According to ωB97M-V//r2SCAN+rVV10, the ligand transfer F* + Ga(NMe2)3 → NMe2* + GaF(NMe2)2, which hands NMe2 to a top Si atom (originally bonded to 3 O and 1 F) on α-cristobalite SiO2(101) with 4.9 × 10¹⁴ F atoms per cm² (1.63 nm^2 surface supercell) (remark: not checked against measurements) has a reactant adsorption energy before reaction (negative means binding) of -0.72 eV, a ΔE (separated reactants → separated products) of -0.10 eV, a reaction energy before product desorption, relative to the separated reactants of -0.81 eV and an energy change on desorption of the gaseous product of 0.71 eV.

According to HSE06-D3(BJ)//r2SCAN+rVV10 with a ωB97M-V cluster correction, the reaction N-H* + Al(iBu)3 → N-Al(iBu)2* + isobutane (first ligand exchange) on β-Si3N4(0001) with respective NH2 and NH surface densities of 6.0 and 6.0 nm⁻² (slab area 1.50 nm² per cell) (remark: not checked against measurements) has an E_ads before reaction (negative = bound) of -1.85 eV, a reaction energy with reactants and products at infinite separation of -1.60 eV, a ΔE (separated reactants → adsorbed products, before desorption) of -1.97 eV and an energy required to desorb the gaseous product of 0.37 eV.

At the ωB97M-V//r2SCAN+rVV10 level, the etch step (*Ge)2(*GeH)Ge(SH) + HCl(g) → (*Ge)2GeCl(SH) + *GeH2 (HCl breaking the Ge-Ge dimer bond) on half-SH, half-H terminated Ge(100)-(2×1) surface (one of each per dimer, every SH on the same side of the row) (at the site Ge, initially S at 2.26 Å and Ge at 2.45, 2.46, 2.50 Å, surface cell of 1.28 nm²) (remark: not checked against measurements) shows a reactant adsorption energy before reaction (negative means binding) of -0.23 eV and a reaction energy referenced to the separated reactants of -0.55 eV.